GaF3(01-12) with one added GaF3 unit, reaction Ga* + F* + SiI4(g) → GaI* + SiFI3(g) at the added Ga atom (originally bonded to 6 F), 2.01 nm² cell
functional: ωB97M-V//r2SCAN+rVV10
remark: not checked against measurements
reaction energy of ligand uptake: -1.12 eV

β-Ga2O3 in C2/m, S on O's site next to interstitial O, in its lowest form at each charge
functional: DD-r2SCAN
remark: not checked against measurements
minimum principal component of the elastic dipole tensor for q = 0 (positive = expansive): 20.2 eV
intermediate eigenvalue of the elastic dipole tensor in charge state 0 (positive for lattice expansion): 22.8 eV
elastic dipole tensor, max. principal value (q = 0, > 0 for expansion): 31.7 eV